{"compound": "CuIn3P2Te2", "space_group": "P-4m2", "method": "r2SCAN+rVV10 and r2SCAN", "elastic modulus c11 [GPa]": 104, "elastic modulus c12 [GPa]": 30.0, "elastic modulus c13 [GPa]": 49.4, "elastic modulus c33 [GPa]": 84.2, "elastic modulus c44 [GPa]": 35.6, "elastic modulus c66 [GPa]": 17.1}
{"compound": "orthorhombic Ba2YInSe5 (barium yttrium indium selenide)", "space_group": "#36", "system": "at T = 300 K", "method": "r2SCAN+rVV10", "κL [W/m-K]": 1.7, "isotopically pure lattice thermal conductivity [W/m-K]": 1.8, "κL at 100 nm grain size [W/m-K]": 1.3, "lattice thermal diffusivity (D_lat) [mm²/s]": 1.3, "constant-volume volumetric heat capacity ρc_v [MJ/(m³ K)]": 1.35, "specific-heat-weighted anharmonic phonon linewidth in percent of frequency": 1.5}
{"compound": "vacancy-ordered double perovskite Rb2TiCl6", "space_group": "Fm-3m", "method": "r2SCAN+rVV10", "vibrational free energy F_vib at T = 50 K [meV atom⁻¹]": 27, "vibrational free energy F_vib at T = 100 K [meV atom⁻¹]": 21, "vibrational free energy F_vib at T = 200 K [meV atom⁻¹]": -3, "vibrational free energy F_vib at T = 298 K [meV atom⁻¹]": -38, "vibrational free energy F_vib at T = 600 K [meV atom⁻¹]": -189, "vibrational free energy F_vib at T = 1000 K [meV atom⁻¹]": -449}
{"compound": "monoclinic Sr2ZnBiN (strontium zinc bismuth nitride)", "space_group": "#11", "method": "r2SCAN+rVV10", "vibrational free energy F_vib at T = 50 K [meV atom⁻¹]": 30, "vibrational free energy F_vib at T = 100 K [meV atom⁻¹]": 25, "vibrational free energy F_vib at T = 200 K [meV atom⁻¹]": 2, "vibrational free energy F_vib at T = 298 K [meV atom⁻¹]": -32, "vibrational free energy F_vib at T = 600 K [meV atom⁻¹]": -178, "vibrational free energy F_vib at T = 1000 K [meV atom⁻¹]": -431}
{"compound": "monoclinic LaMoO5 (lanthanum molybdenum oxide)", "space_group": "#14", "system": "conduction electrons", "method": "HSE06 with spin–orbit coupling", "Seebeck coefficient α for a doping density of 1e+18/cm³ at 900 K [μV K⁻¹]": -760, "Seebeck coefficient α for a doping density of 1e+19/cm³ at 900 K [μV K⁻¹]": -562, "Seebeck coefficient α for a doping density of 1e+20/cm³ at 900 K [μV K⁻¹]": -364, "Seebeck coefficient α for a doping density of 1e+21/cm³ at 900 K [μV K⁻¹]": -169}
{"compound": "orthorhombic gallium vanadate", "space_group": "#30", "method": "r2SCAN", "maximum polar-mode LO frequency ωLO [cm⁻¹]": 873}
{"compound": "cubic Tb3Au3Sb4 (terbium gold antimonide)", "space_group": "#220", "method": "r2SCAN", "ion-clamped dielectric constant": 22.8, "ionic part of the relative permittivity": 7.55, "refractive index (RI)": 4.78, "birefringence δ": 0.000, "electronic zero-frequency reflectivity R(0)": 0.428, "electronic polarizability [Å³ per formula unit]": 51.0}
{"compound": "triclinic CuC6H8O4·2H2O", "space_group": "#2", "method": "r2SCAN+rVV10", "remark": "without LO-TO splitting", "top zone-centre optical mode [cm⁻¹]": 3151}